DFT results

At the r2SCAN on r2SCAN+rVV10 geometries level, a surface O atom (bonded to 3 Hf, and to Mo of the adsorbate; 1.6 Å below the adsorbate-free surface's top heavy atom) beside the adsorbed product of the step O-H* + O-MoO2Cl* → (O)2MoO2* + HCl (earlier: MoO2Cl2 binds at O-H and loses Cl as HCl) on hydroxylated monoclinic HfO$_{2}$(-111) surface (2.3 terminal OH/nm², 2.3 bridging OH/nm²) (coverage 0.76 × 10¹⁴ cm⁻²) (remark: the product may have lower forms) shows a ground-state QTAIM charge of O of -1.34 e and a Bader charge of O with the core hole (hole charge included) of -0.82 e.